Crystal & Space group & System & Functional & Remark & E_form [eV] \\
\hline
CrNi2 & I4/mmm & neutral Ni vacancy, 27-atom cell, Ni-rich & HSE06 & doubtful: it includes the strain energy of another functional's geometry & 1.8 \\
orthorhombic Cu4 Ni1 Pt3 & #38 & neutral Pt_Cu (next to 7 Cu and 5 Pt), relative to the pure elements, supercell of 32 atoms & r2SCAN+rVV10 & doubtful: it includes the strain energy of another functional's geometry & 0.2 \\
NiGaAlO4 & Imma & neutral Ga-on-Ni antisite, 28-atom cell, from the pure elements & PBEsol & not the ground state & -1.2 \\
Sr2AgCu3Sb4 & P-4m2 & neutral Cu-on-Sb antisite (site 3 of 3), 40-atom cell, from the pure elements & r2SCAN+D4+SOC & doubtful: it includes the strain energy of another functional's geometry & 2.2 \\
orthorhombic Ag1 Sn5 & #69 & neutral V_Sn (10-fold site), silver-rich, 24 atoms/cell & PBEsol & - & 0.5 \\
Ba3ZrTi2O9 & P-3m1 & neutral Ti vacancy, 30-atom cell, from the pure elements & SevenNet-0+D3(BJ) (machine-learned potential) & - & 14.6 \\
monoclinic Al2 Co2 Ni3 & #12 & neutral O_i, relative to the pure elements, supercell of 28 atoms & PBEsol & - & -0.2 \\
trigonal Al5 N6 Sc1 & #156 & neutral V_Al (site 3 of 5), relative to the pure elements, supercell of 48 atoms & PBEsol & doubtful & 9.2 \\